We ran HISS+SOC on the barium aluminum indium oxide Ba$_2$AlIn$_3$O$_8$ [P3, No. 143] (remark: doubtful: it includes the strain energy of another functional's geometry) and found that its energy of mixing from BaAl2O4 and BaIn2O4 in the P6322 structure is 10.82 meV/atom.

We ran PBEsol+D3(BJ) on Ba2Al3InO8 [P3] (remark: doubtful: the cell and its end members may not have kept one structure) and found that its energy of mixing from BaAl2O4 and BaIn2O4 in the P6322 structure is 11.36 meV/atom.

We ran r²SCAN+D3(BJ) on BaAlInO4 [P63] (remark: doubtful: it includes the strain energy of another functional's geometry) and found that its energy of mixing from BaAl2O4 and BaIn2O4 in the P6322 structure is -1.802 meV/atom.